Computed values

Calculations on Ti2Sn2SSe7 (Cm) with r2SCAN+D3(BJ) yield a formation energy of -0.83 eV per atom.
With LDA, we obtain for Hf3UN4 (Pm-3m) a formation energy of -1.96 eV per atom.
With r²SCAN, we obtain for tetragonal Nb5Se2 (I4/mmm) (remark: doubtful: it includes the strain energy of another functional's geometry) a formation energy of -0.52 eV per atom.
With r²SCAN, we obtain for monoclinic InGa3Al2N4P2 (C2) a formation energy of -0.53 eV per atom.
With HSE06, we obtain for Mo5Cr3N8 (P3m1) a formation energy of -0.22 eV per atom.
With rSCAN, we obtain for orthorhombic Cu2SiSe3 (Cmc21) (remark: doubtful: it includes the strain energy of another functional's geometry) a formation energy of -0.35 eV per atom.
With r2SCAN+D3(BJ)-ATM, we obtain for HfZr2AlN (Cmcm) a formation energy of -1.11 eV per atom.
Calculations on orthorhombic HfCoSi2 (Cmcm) with r²SCAN yield a formation energy of -0.60 eV per atom.